DFT results

Compound; Case; Theory; Remark; ¹¹B Fermi contact term A_iso [MHz]; b(¹¹B) (A∥ = a + 2b) [MHz]
hexagonal BN; boron vacancy (V_B), at the measured lattice, charge 0, spin 1/2, about C2v symmetry, nucleus: B with 3 N at 1.44 to 1.45 Å, 3.72 Å from the atom with the most spin, mean of 2 alike; HSE06; "may be spin-contaminated; in a test radical the isotropic part was over 25% off the all-electron value"; 8.67; 1.38